* the aqueous cleavage of the Si-O bond of Si(OSiH3)F2-OSiH3 (a cluster model of SiO2) by OH⁻, 3 further explicit waters, etchant at 1 mol/L, associative path: r²SCAN-D4/SMD//B3LYP-D4 (remark: this method missed its lab check) Gibbs energy barrier at 25 °C (largest rise from the reactants or any minimum reached first) 56.9 kJ/mol, log10 of the Eyring rate per bond in s⁻¹ (25 °C, 1 mol/L of etchant) 2.8